C<sub>N</sub>-Li<sub>Al</sub> in wurtzite AlN (P6<sub>3</sub>mc) (charge 0, spin 1/2, about Cs symmetry, nucleus: Al with 4 N at 1.86 to 2.04 Å, 3.21 Å from the atom with the most spin, mean of 2 alike) was studied in DD-PBE0 on HSE06 geometries (remark: this charge is never the stable one; the isotropic part lacks core polarization), where its isotropic ²⁷Al hyperfine coupling a equals 29.2 MHz and its axial ²⁷Al hyperfine coupling b (A∥ = a + 2b) equals 3.32 MHz.